Compound	Symmetry	Theory	Average volume per atom [A^3/atom]
RhRuCs2H6	#164	r²SCAN	17.3